Simulation summary

amorphous HfO2 with 6.7 OH per nm², (cyclopentadienyl)tris(dimethylamido)hafnium adsorbed on a full inhibitor layer of 1,3-dimethylimidazol-2-ylidene (bound by IMe + H* → C5H9N2*; 0.8 per nm²), 1.19 nm² cell; transition-state theory on ωB97M-V//r2SCAN+rVV10 (remark: not checked against measurements; it binds more strongly between the inhibitors; one patch of a glass that a learned potential made; with estimated vibrations); base-10 logarithm of the rate constant for desorption of the intact molecule in s⁻¹ at 150 °C 6.7; base-10 logarithm of the rate constant for desorption of the intact molecule in s⁻¹ at 250 °C 9.8; base-10 logarithm of the rate constant for desorption of the intact molecule in s⁻¹ at 350 °C 12.0
non-crystalline SiO2 with 4.1 surface OH groups per square nanometer, tetrakis(dimethylamido)molybdenum adsorbed on a full inhibitor layer of bis(dimethylamino)dimethylsilane (bound by SiMe2(NMe2)2 + H* → SiC4H12N* + C2H7N; 2.1 per nm²), less one molecule per cell,, A = 1.45 nm² per cell; transition-state theory on r2SCAN+rVV10 (remark: not checked against measurements; one patch of a glass that a learned potential made; the reference layer relaxed to a lower form; the slab has a lower form; with estimated vibrations); base-10 logarithm of the rate constant for desorption of the intact molecule in s⁻¹ at 150 °C 11.7
bare TiN(100) surface, (1,3-cyclohexadiene)(p-cymene)ruthenium adsorbed on a full inhibitor layer of acetylacetone (enol) (bound by Hacac → C5H7O2* + ½ H2; 3.4 per nm²), less one molecule per cell,, A = 1.78 nm² per cell; transition-state theory on optB88-vdW//r2SCAN+rVV10 (remark: not checked against measurements; its electronic state is in doubt; with estimated vibrations); base-10 logarithm of the rate constant for desorption of the intact molecule in s⁻¹ at 150 °C 10.3; base-10 logarithm of the rate constant for desorption of the intact molecule in s⁻¹ at 250 °C 12.0; base-10 logarithm of the rate constant for desorption of the intact molecule in s⁻¹ at 350 °C 13.1